crystal  space group  case  functional  remark  defect formation energy [eV]
rhombohedral In4GaAl2As7  R3m  neutral Ga-on-In antisite (Ga_In) (site 4 of 4), 42-atom host supercell, chemical potentials taken from the elemental phases  mBEEF  doubtful: it includes the strain energy of another functional's geometry  -0.2
tetragonal Pd8Au  I4/mmm  neutral Pd-site vacancy (V_Pd) (next to 2 Au and 10 Pd), Au-rich limit, 27-atom supercell  GGA-PBEsol  -  1.4
Cu2Sb-type MnAlGe  P4/nmm  neutral Mn vacancy, 24-atom cell, from the pure elements  PET-OMat-S (machine-learned potential)  -  1.0
cubic AuCu7  Fm-3m  neutral Au-on-Cu antisite (Au_Cu) (next to 12 Cu), Cu-rich limit, 32-atom supercell  r²SCAN  -  -0.4